CCSD(T)//ωB97X-D3(BJ) run on the gas-phase oxidative addition RhCl(CO) + HF → RhHClF(CO) (remark: the same calculation in ωB97M-V missed its lab check on activation energies; its basis overbinds saddles with such heavy atoms, so the barrier is probably too low) finished: Δ‡H at 298 K (singlet PES, referenced to separated reactants) = 37.9 kJ mol⁻¹
rev-vdW-DF2 run on tetrakis(dimethylamido)hafnium(IV) on the bare (100) face of nickel, not dissociated, surface concentration 1.04E14 cm-2 finished: shortest Hf_ads–Ni_surf bond distance = 2.58 angstrom
ωB97X-D3(BJ) run on gaseous Cr(CO)5(PH3), name: pentacarbonyl(phosphine)chromium finished: largest ∠C–Cr–P = 179 °
r²SCAN run on fluorinated (001) surface of monoclinic HfO2, 7.6 bridging F per nm², with 0.9 O per nm² subsequently replaced by 2 F each, recoil ejection of HfF from the surface, outward normal recoil direction for the entire HfF unit, held by 3 Hf-O and 3 Hf-F bonds to the surface, Hf 1.70 Å below the uppermost atom, 1.06 nm² slab at 0 K finished: average net atomic charge (Bader) per O atom bonded to it before the recoil is applied = -1.32 e
r²SCAN run on monoclinic zirconia (#14), Si–vacancy complex (Si_Zr–Va_O), charge 0, on the O site with 3 Zr at 2.05 to 2.16 Å, atom: O with 1 Si at 1.69 Å and 2 Zr at 2.14 to 2.22 Å, 1.7 Å from the defect finished: O Bader charge q (ground state) = -1.49 e, shift in the QTAIM atomic charge of O from its value in the defect-free crystal = -0.19 e
RPBE//r²SCAN+rVV10 run on dimerized Si0.5Ge0.5(100)-(2×1) with all dimer atoms singly capped by hydrogen, etch step (*Ge)(*Si)(*SiH)GeH + HF(g) → (*Ge)(*Si)GeHF + *SiH2 (HF breaking the Ge-Si dimer bond), initial d(Ge–H) = 1.54 Å, d(Ge–Si) = 2.40 and 2.46 Å, d(Ge–Ge) = 2.44 Å at the reacting Ge, cleaved bond 2.46 Å, cell area 1.22 nm² (remark: not checked against measurements; one random arrangement of the alloy) finished: initial-state adsorption energy Ead (negative for binding) = 0.03 eV, E(product) − E(separated reactants) = -0.12 eV
PBEsol ΔSCF on r²SCAN+rVV10 geometries run on adsorbate-free Ru (0001) facet, Ru atom (bonded to H and 6 C, and to 3 Ru of the surface) of intact adsorbed RuCp2, adsorbate coverage of 0.99 per nm² (remark: its lab check passed, but had no case like this; partly dissociated, with a bond stretched by over 18%; less sure for a transition metal in a compound) finished: Ru 3d5/2 BE (vs. EF, one-point calibration to experiment) = 279.88 eV, Ru 3d5/2 core-level shift with respect to the substrate line = -0.11 eV
HSE06 on r²SCAN+rVV10 geometries run on Hf0.5Zr0.5O2:(Y,P) in the polar Pca2₁ phase, on 3.12% and 3.12% of cation sites respectively, zero stress, single Hf15Zr15YPO64 SQS cell, homogeneous polarization switching with polar and spacer layers interchanged (remark: not checked against measurements; the band's highest image may be no saddle; may be too low, as this method's own top may lie elsewhere; another path to the same state is lower) finished: ferroelectric switching barrier = 45.8 meV per formula unit
HSE06 run on ordered In0.5Al0.5P (#115), Li substituting for In finished: d_min(Li–P), q = 0 = 2.48 angstrom, off-center distance of the Li dopant, charge state 0 = 0.02 angstrom, d_min(Li–P), q = -1 = 2.40 angstrom, off-center distance of the Li dopant, charge state -1 = 0.07 angstrom, d_min(Li–P), q = -2 = 2.43 angstrom, off-center distance of the Li dopant, charge state -2 = 0.02 angstrom
rev-vdW-DF2 run on a bilayer of H-MoSTe (S-Mo-Te from the bottom) in AbA BaB stacking, sites lettered from the bottom, anions in capitals (remark: not checked against measurements; rough, as the gap is nearly or fully closed; sensitive to the choice of valence shells) finished: interlayer separation measured between the facing planes of atoms = 3.205 angstrom
rev-vdW-DF2 run on hydroxylated (101) face of α-cristobalite SiO2 with 4.9 OH nm⁻² present as single silanols, band of the rock of CH3 bonded to N (mixed with the antisymmetric N-C stretch of CH3 bonded to N; the 3rd highest in wavenumber of 3 such; 2 modes per cell) at the reacting site after the step Hf-O-H* + Hf(NMe2)4 → Hf-O-Hf(NMe2)3* + HNMe2 (earlier: HfCl4 binds at O-H and loses Cl as HCl, then H2O replaces the grafted group's Cl with OH, releasing HCl (three times)), in-plane cell area of 1.6 nm² (remark: such values missed their lab check in r2SCAN+rVV10; the product may have lower forms) finished: harmonic band position averaged over modes with intensities as weights = 1037 cm-1
r²SCAN+rVV10 on rescaled rev-vdW-DF2 geometries run on Zr in place of one Si atom 3.1 Å below the Si-terminated PtSi(011) surface, axes b < a < c (remark: the same calculation in rev-vdW-DF2 missed its lab check on pure metals) finished: E_f(Zr_Si) with respect to solid Zr and Si = -0.22 eV, solute segregation energy (zero at the corresponding site 5.1 Å deep, negative where this site is more stable) = -0.50 eV
r²SCAN on HSE06 geometries run on cubic diamond (carbon), substitutional Hf dopant, charge +1, spin 1/2, about Cs symmetry, nucleus: C with 3 C at 1.46 to 1.53 Å and 1 Hf at 1.89 Å, with the most spin, mean of 2 alike (remark: in a test radical the isotropic part was over 25% off the all-electron value) finished: A_iso(¹³C) = 42.3 MHz, dipolar ¹³C hyperfine coupling constant T (A∥ = a_iso + 2T) = 30.1 MHz
HSE06 on r²SCAN geometries run on amorphous In-Ga oxide (In:Ga = 3:1), In atom (neighbours O at 2.09, 2.10, 2.11, 2.14, 2.19 and 2.63 Å; nearest metal In at 3.22 Å; 3.15 Å from the defect) at interstitial H (charge +1; as a hydroxyl; nearest metals Ga at 2.5 Å, In at 2.5 Å, In at 2.6 Å, In at 2.6 Å and In at 3.1 Å) (remark: such values missed their lab check, which had only other elements; a learned potential made the glass) finished: ¹¹⁵In quadrupolar coupling constant C_Q = 180 MHz, EFG tensor asymmetry = 0.25
LAK ΔSCF on r²SCAN geometries run on a-In2O3, In atom (neighbours O at 1.99, 2.08, 2.11, 2.23 and 2.36 Å; nearest metal In at 3.24 Å; 2.27 Å from the defect) at an O vacancy (charge +2; the missing O was bonded to 3 In; nearest metals In at 2.3 Å, In at 2.3 Å, In at 2.6 Å, In at 3.0 Å and In at 3.5 Å) (remark: not checked against measurements; a learned potential made the glass; includes a lasting rearrangement of the glass; without the cell's charged background, about 0.2 eV higher per unit of positive charge) finished: In 3d binding energy relative to the average for indium in the defect-free film = 0.15 eV
DD-r²SCAN run on zinc-blende gallium phosphide, Ir substituting for Ga, charge-state-specific ground-state geometry (remark: the spin is unsure; not checked against measurements) finished: E(0/1-) - E_VBM = 1.09 eV, pressure coefficient of the energy separation from the VBM up to the (0/-1) level = 13 meV/GPa, ∂(E_CBM − ε(0/-1))/∂P = -31 meV/GPa
r²SCAN on HSE06 geometries run on α-alumina (#167), Pb substituting for Al, charge 0, spin 1/2, about C3 symmetry, nucleus: Pb with 6 O at 2.10 to 2.33 Å, part of the defect and with the most spin finished: net spin within the atom's Voronoi cell = 0.326 electrons
r²SCAN run on wurtzite gallium nitride, Li–Mn complex (Li_Ga–Mn_Ga), charge 0, Cs symmetry, local vibrational mode: the 6th highest of 7, mostly of atoms other than the defect's Li, in a phonon gap finished: normalized kinetic energy distribution (KED) weight in the mode for a neighboring N atom 2.21 Å away from the defect's Li = 0.71, fractional contribution to the mode kinetic energy from a Mn atom in the neighbourhood of the defect = 0.06, mode kinetic energy fraction on the defect Li = 0.05, fractional contribution to the mode kinetic energy from a N atom in the neighbourhood of the defect = 0.03
r²SCAN ΔSCF on r²SCAN+rVV10 geometries run on Ir(111), with a quarter layer of O in fcc hollows (2×2), Cl atom (bonded to Al) of intact adsorbed AlMeCl2, coverage 0.98 per nm² (remark: its lab check passed, but had no case like this; at best metastable, as a reacted form is lower) finished: Cl 2p3/2 BE (vs. EF, one-point calibration to experiment) = 198.01 eV
rev-vdW-DF2 run on clean (100) facet of MgO, ordered monolayer of the carboxylic acid C13H26O2 (R-COOH → RCOO* + H*, R = dodecyl, H* on a surface anion), 3.25 molecules/nm², 2 per cell (remark: this kind of calculation missed its lab check) finished: film thickness from the topmost atom of the uncoated substrate to the topmost atom of the monolayer, ignoring hydrogen = 11.1 angstrom
r²SCAN+rVV10//rev-vdW-DF2 run on dissociation of adsorbed Al(CH3)3 into adsorbed Al(CH3)2 and CH3 on the Al/Co-terminated CoAl(110) surface already bearing 6.6 CH3 per nm², in-plane cell area 0.91 nm² (remark: the same calculation in rev-vdW-DF2 missed its lab check on clean surfaces' barriers; the layer rearranges into a higher form than its reference, and a lower one may exist; only an estimate, as no saddle converged; the slab's lower magnetic state isn't used; DFT didn't follow the whole path) finished: forward activation barrier from the adsorbed reactant = 1.45 eV, apparent activation barrier, referenced to the gas-phase reactant = 0.89 eV
r²SCAN ΔSCF on r²SCAN+rVV10 geometries run on bare GaAs(110), C atom (bonded to H, O and 2 C) of intact adsorbed AlMe2(OiPr), coverage 0.74 per nm² (remark: its lab check passed, but had no case like this) finished: EB(C 1s) (adsorbate-free surface E_vac = 0, calibrated to one experimental line) = 291.25 eV
LAK on r²SCAN geometries run on In-Zn-O in the amorphous phase (In:Zn at. ratio 5:1), O atom (bonded to 4 In; 2.79 Å from the defect) at an O vacancy holding two H (charge 0; as two H on metals; the missing O was bonded to 2 In and 1 Zn; nearest metals Zn at 1.9 Å, In at 2.2 Å, In at 2.4 Å, Zn at 3.2 Å and In at 3.4 Å) (remark: such values missed their lab check; a learned potential made the glass; the structure isn't a minimum in HSE06) finished: nuclear quadrupole coupling constant C_Q of ¹⁷O = 1.98 MHz
ωB97M-V//ωB97X-D3(BJ) run on gaseous CoFCl(tmeda), name: chlorofluoro(tetramethylethylenediamine)cobalt finished: Co-centred 3d character of the orbital holding the additional electron in the fragmented anion = 62 %, Co-centred 4s character of the orbital holding the additional electron in the fragmented anion = 34 %, ⟨r²⟩^(1/2) of the extra electron's orbital in the dissociated anion = 1.4 angstrom